Simulation summary

Hf3TaTi2N6 (#12)
functional: DFT-PBEsol
volume: 11 Å³/atom

SnSi2O6 (#21)
functional: DFT-PBEsol
volume: 16 Å³/atom

AgY2Ge2 (#127), +1% isotropic strain within the (100) plane
functional: PET-OMAD-S (machine-learned potential)
volume: 21 Å³/atom

Ga2Al2AsSb3 (Pm)
functional: DFT-r2SCAN
volume: 28 Å³/atom